[r²SCAN] Li4Ti2SnSiO10 (space group P-4m2): average electron effective mass = 2.12 m_e
[GGA-PBE] Ti2GeSi3 (space group C222), +1.2% uniaxial strain along [001]: lattice parameter a = 4.864 Å, cell parameter along the b axis = 8.638 Å, lattice parameter c = 8.476 Å, density = 4.712 g/cm^3, ⟨d_NN⟩ = 2.569 Å, minimum distance from Ge to its nearest neighbors = 2.576 Å
[r²SCAN] AgCrSeTe (space group No. 160), (0001) in-plane biaxial strain of +3%, no out-of-plane cell relaxation: electronic density of states near the Fermi level (within about 0.2 eV) = 0.456 states/eV per atom, mean Fermi velocity ⟨v_F⟩ = 3.682 10⁵ m/s, DOS spin polarization near E_F = 97.69 %, maximum local spin moment = 3.466 μB
[GGA-PBE] TiTaGeSi₃ (space group No. 5): V/N = 14.9 Å^3/atom
[GGA-PBEsol] SrPbRu₂O₆ (space group No. 51), Pmma ordered phase, 67% dissimilar pairs: calculated E_g = 0.00 eV
[LDA] ordered W₀.₂₅Mo₀.₇₅N (space group No. 187): lattice parameter a = 2.816 Å, lattice parameter c = 22.57 Å, density = 11.31 g/cm^3, ⟨d_NN⟩ = 2.139 Å
[GW (G0W0@PBE)] TiO₂ (space group No. 137): calculated E_g = 3.84 eV; vs lab value: TiO2 (phase not stated): band gap 3.0 eV (298 K)
[LDA] Hf2WVO8 (space group Cmmm) (remark: doubtful: it includes the strain energy of another functional's geometry): formation energy per atom = -3.24 eV per atom
[rigid-ion Morse (force field)] rhombohedral BaTiO3 (space group R3m), +3% shear strain between [0001] and [11-20] (remark: doubtful): E(ε) − E(0) = 2.733 meV atom⁻¹, tangential stress = 2.277 GPa
[r2SCAN+rVV10] ordered Sn₀.₅Si₀.₅O₂ (space group No. 166) (remark: doubtful: it includes the strain energy of another functional's geometry): formation energy per atom = -2.18 eV per atom
[GGA-PBE] TiCoNiAl (space group No. 99): V/N = 12.8 Å^3/atom
[PBE+D3(BJ)] rhombohedral WS₂: static ε_r = 11.8
[LDA] LaNdH₆ (space group No. 166): electronic density of states near the Fermi level (within about 0.2 eV) = 0.768 states/eV per atom, DOS spin polarization near E_F = 97.04 %, maximum local spin moment = 2.943 μB
[PET-OMat-S (machine-learned potential)] Ge3Sn (space group P63mc): V/N = 27.1 Å^3/atom
[PBE+D3(BJ)] HfSn₂S₃Se₃ (space group No. 156): formation energy per atom = -0.80 eV per atom
[GGA-PBEsol] AlCdInO4 (space group R3m): calculated minimum direct band gap = 1.086 eV